Simulation summary

formula; case; functional; remark; segregation energy from a substitutional site in bulk HfO2 (negative if bound) [eV]
F on an O site at the (101) twin boundary of monoclinic HfO2; substituting for O 3.1 Å from the boundary plane, charge +1, one solute atom per 0.82 nm²; r²SCAN; "not checked against measurements; no finite-size charge correction"; -0.07